DFT results

Compound & Space group & Functional & Position of the strongest Raman peak between 1500 and 3000 cm⁻¹ [cm⁻¹] & dS/dΩ of the strongest Raman line within 1500–3000 cm⁻¹ [10⁻⁹ per cm and steradian] & Total Raman scattering efficiency in the 1500–3000 cm⁻¹ range (excluding LO modes) [10⁻⁹ per cm and steradian] & Peak area of the strongest Raman mode in the 1500–3000 cm⁻¹ region normalized to the area of the entire spectrum [%] \\
\hline
LiGaH4 & I-4, tetragonal & r²SCAN & 1903 & 347.5 & 519.5 & 43 \\